First-principles data

With r²SCAN, we obtain for zinc at the [1-10] tilt Σ11 (113) symmetric coincidence-site-lattice grain boundary in FCC Rh (substituting on the most compressed Rh site, one solute atom per 0.84 nm²) (remark: this method missed its lab check) a segregation energy relative to a substitutional site in bulk Rh (negative = favorable segregation) of -0.02 eV. With r²SCAN, we obtain for S at the coincidence interface of Rh(111) with N-terminated TiN(111) (substituting for Rh 0.9 Å from the interface plane, one solute atom per 1.00 nm², matched at 16:13 surface cells, rotated by 13.9°, TiN strained by -0.4% and -0.4%) (remark: not checked against measurements; an idealized interface, with no sites tried inside the TiN) a segregation energy relative to a substitutional site in bulk Rh (negative = favorable segregation) of -0.47 eV.